Simulation summary

DFT-PBE run on MgSnGe2Sb4 [Cm], +3% uniaxial strain along [010], other dimensions held finished: density of states within about 0.2 eV of the Fermi level = 0.404 states/eV per atom, uniaxial stress, positive in tension = 1.946 GPa
DFT (r2SCAN) run on NbHfSe₄ [P-4m2] finished: density of states within about 0.2 eV of the Fermi level = 0.819 states/eV per atom
revPBE run on NbWSi2 [Pmmm], at 3 GPa finished: volume = 15 Å³ per atom
PET-MAD-S 1.6 (machine-learned potential) run on CuAu-I ordered InGaAs2 [P-4m2] finished: elastic constant C44 = 42.36 GPa, Poisson's ratio (Hill average) = 0.268, Vickers hardness (empirical estimate) = 4.824 GPa, longitudinal speed of sound in a polycrystal = 4.308 km/s, transverse speed of sound in a polycrystal = 2.426 km/s, elastic Debye temperature = 272.8 K
DFT-PBEsol run on w-BN [P63mc], -3% biaxial strain in the (10-10) plane, other dimensions held finished: lowest optical phonon at the zone centre (negative if imaginary) = 468.7 cm⁻¹
DFT-PBEsol run on Al₂YLaO₆ [R32] finished: volume = 11 Å³ per atom
DFT-PBE run on CdSnO2 [Cmc21] (remark: doubtful: it includes the strain energy of another functional's geometry) finished: formation energy = -1.0 eV per atom
DFT-PBE run on rhombohedral perovskite cesium germanium chloride, +1.5% strain along [1-100], no Poisson relaxation finished: energy relative to the unstrained cell = 0.177 meV/atom, uniaxial stress, positive in tension = 0.226 GPa
PET-OMAD-S+D3(BJ) (machine-learned potential) run on BaBrI [F-43m], at a pressure of 4 GPa finished: volume = 35 Å³ per atom
MACE-MPA-0 (machine-learned potential) run on TiGa3O6 [R3] finished: volume = 10 Å³ per atom
DFT-PBE run on TiSe₂ (titanium diselenide), isolated sheet, +0.5% in-plane biaxial strain finished: work function = 5.4 eV
PET-OMAD-S (machine-learned potential) run on C15 Pt₂Na finished: longitudinal speed of sound in a polycrystal = 4.247 km/s, transverse speed of sound in a polycrystal = 2.379 km/s, elastic Debye temperature = 304.1 K